Calculated properties

* cluster of 2 Co atoms on a WS2 monolayer, lowest-energy structure lying parallel to the surface: r2SCAN+rVV10 shortest Co-Co distance within the cluster 2.85 Å, shortest distance to a surface S atom 2.02 Å, net Bader charge on the cluster 0.89 e, net Hirshfeld spin moment on the cluster 2.3 μB, adhesion energy against the free cluster frozen in this shape (positive if bound) 3.38 eV